DFT results

At the DFT (r2SCAN) level, CaF6Sn (P21/c) (remark: or more) shows a largest principal effective mass of holes of 50 m0.